When the point defect Ga_Ge in Ge1 O4 Sr2 (No. 14) (sublattice concentration 1/4) is calculated with TM, the total magnetic moment per cell is 1 μ_B and the largest local magnetic moment (spin contribution) is 0.499 μ_B.